According to DFT (LDA), Hf2Si (I4/mcm) (on the lattice of Hf2Ga) has a density of states within about 0.2 eV of the Fermi level of 0.440 states/eV per atom.
At the DFT-PBE level, Ni3C (P6322) (on the lattice of Ni3N) shows a density of states within about 0.2 eV of the Fermi level of 0.669 states/eV per atom.
According to DFT-r2SCAN, TiMoN2 (P-6m2) has a density of states within about 0.2 eV of the Fermi level of 0.274 states/eV per atom, a mean Fermi velocity of 2.205 10⁵ m/s, a Drude plasma energy (mean over directions) of 2.012 eV, a Drude plasma energy (in the basal plane) of 2.273 eV, a resistivity times mean free path, ρλ (mean over directions) of 30.86 10⁻¹⁶ Ω m² and a resistivity times mean free path, ρλ (in the basal plane) of 24.58 10⁻¹⁶ Ω m².
According to DFT-PBE, hcp lutetium (+2% strain along [0001], no Poisson relaxation) has a density of states within about 0.2 eV of the Fermi level of 1.790 states/eV per atom, a mean Fermi velocity of 2.865 10⁵ m/s, an energy relative to the unstrained cell of 3.555 meV/atom and a uniaxial stress, positive in tension of 1.722 GPa.
At the DFT-PBE level, Nb2AlC MAX phase (P63/mmc) shows a density of states within about 0.2 eV of the Fermi level of 0.407 states/eV per atom.
In experiments on unstrained Pt (Fm-3m), the plasma energy is 6.6 eV (300 K, infrared Drude fit). According to DFT-PBEsol, fcc platinum (shear strain of +3.6% between the [110] and [001] directions) has a density of states within about 0.2 eV of the Fermi level of 1.735 states/eV per atom, a mean Fermi velocity of 4.344 10⁵ m/s, a Drude plasma energy (mean over directions) of 8.891 eV, a resistivity times mean free path, ρλ (mean over directions) of 3.564 10⁻¹⁶ Ω m², an energy relative to the unstrained cell of 4.574 meV/atom and a shear stress of 2.935 GPa.
At the DFT-PBE level, palladium ditelluride (P-3m1) (+1.2% (0001) biaxial strain) shows a density of states within about 0.2 eV of the Fermi level of 0.500 states/eV per atom, a mean Fermi velocity of 6.148 10⁵ m/s, an energy relative to the unstrained cell of 2.513 meV/atom and a mean in-plane stress, positive in tension of 1.261 GPa.
According to DFT-PBE, Cu1 Rh1 Ta2 (I4/mmm) has a density of states within about 0.2 eV of the Fermi level of 0.809 states/eV per atom and a mean Fermi velocity of 4.548 10⁵ m/s.
According to WC, breithauptite (NiSb) (P63/mmc) has a density of states within about 0.2 eV of the Fermi level of 0.507 states/eV per atom and a mean Fermi velocity of 6.148 10⁵ m/s.
According to DFT-PBE, L12 AuCu3 (Pm-3m) has a density of states within about 0.2 eV of the Fermi level of 0.273 states/eV per atom and a mean Fermi velocity of 8.583 10⁵ m/s.
At the DFT-PBEsol level, dibarium nitride (R-3m) (+2% (0001) biaxial strain) shows a density of states within about 0.2 eV of the Fermi level of 0.648 states/eV per atom, a mean Fermi velocity of 2.764 10⁵ m/s, a Drude plasma energy (mean over directions) of 2.137 eV, a Drude plasma energy (in the basal plane) of 2.517 eV, a Drude plasma energy (along c) of 1.015 eV and a resistivity times mean free path, ρλ (mean over directions) of 32.19 10⁻¹⁶ Ω m².
According to DFT-r2SCAN, TiNi2Al (Fm-3m) has a density of states within about 0.2 eV of the Fermi level of 0.817 states/eV per atom, a mean Fermi velocity of 3.242 10⁵ m/s, a Drude plasma energy (mean over directions) of 4.370 eV and a resistivity times mean free path, ρλ (mean over directions) of 8.901 10⁻¹⁶ Ω m².
At the DFT-r2SCAN level, Ge1 Ir1 Ru1 Ti1 (P4mm) shows a density of states within about 0.2 eV of the Fermi level of 0.659 states/eV per atom, a mean Fermi velocity of 2.938 10⁵ m/s, a Drude plasma energy (mean over directions) of 3.681 eV, a Drude plasma energy (in the basal plane) of 4.213 eV, a Drude plasma energy (along c) of 2.266 eV and a resistivity times mean free path, ρλ (mean over directions) of 12.71 10⁻¹⁶ Ω m².
According to PW91, AlB2-type scandium diboride (shear strain of +3% between the [11-20] and [0001] directions) has a density of states within about 0.2 eV of the Fermi level of 0.313 states/eV per atom, a mean Fermi velocity of 5.909 10⁵ m/s, a Drude plasma energy (mean over directions) of 5.507 eV, a resistivity times mean free path, ρλ (mean over directions) of 10.05 10⁻¹⁶ Ω m², an energy relative to the unstrained cell of 5.078 meV/atom and a shear stress of 5.425 GPa.
According to rSCAN, SrAg5 (P6/mmm) has a density of states within about 0.2 eV of the Fermi level of 0.395 states/eV per atom.
At the GFN1-xTB (tight binding) level, diamond-cubic germanium (-1.5% (001) biaxial strain) shows a density of states within about 0.2 eV of the Fermi level of 0.034 states/eV per atom, an energy relative to the unstrained cell of 3.823 meV/atom and a mean in-plane stress, positive in tension of -1.641 GPa.